Calculated properties

According to DFT-r2SCAN, Mn₈SiTa₃ in P3m1 has a theoretical band gap of 0.00 eV.

At the DFT-HSE06 level, CrMn₂Na₃Se₆ in C2/m shows a theoretical band gap of 0.00 eV.

At the DFT-HSE06 level, AsNi₂O₆Sc in R3 shows a theoretical band gap of 4.64 eV.

At the DFT-HSE06 level, WTe2 in P-6m2 shows a theoretical band gap of 1.31 eV. In experiments on WTe2 (1T', 6-layer polytype), the band gap is 0.06 eV (quantum spin Hall monolayer on bilayer graphene/6H-SiC, ARPES).

According to DFT-HSE06, AuGe₄La₂Rh₃ in P-4m2 has a theoretical band gap of 0.00 eV.

At the DFT-HSE06 level, Cs₂F₃HMg in Immm shows a theoretical band gap of 5.73 eV.

According to DFT-HSE06, Co3Ga in I4/mmm has a theoretical band gap of 0.00 eV.

According to r2SCAN+rVV10, LiBa2NpS6 in C2/m has a theoretical band gap of 0.00 eV.